Simulation summary

α-Mg3Bi2 (space group P-3m1) was studied in AM05, where its V/N equals 28 Å³ per atom.
Within SevenNet-0 (machine-learned potential), O6SbSr2Ta (space group P4/mmm, No. 123) is found to have a V/N of 15 Å³ per atom.
Y2ScAlO6 (space group P-6m2) (at 6 GPa) was studied in PBE, where its V/N equals 12 Å³ per atom.
Zr3Si5C8 (space group P-4) (+0.5% biaxial strain in the (100) plane) was studied in MS2, where its V/N equals 12 Å³ per atom.
Ba3HfTi2O9 (space group P-3m1) was studied in r2SCAN, where its V/N equals 13 Å³ per atom.
Al2NiRu (space group P4/mmm, No. 123) (ε_[001] = +2.4%, uniaxial) was studied in PET-OMat-S (machine-learned potential), where its V/N equals 13 Å³ per atom.
Within PBEsol, Cl6CrK3Na (space group R-3m, No. 166) is found to have a V/N of 28 Å³ per atom.
Within PBE, ordered Si0.5Ge0.5O2 (space group P-421m, No. 113) is found to have a V/N of 9 Å³ per atom.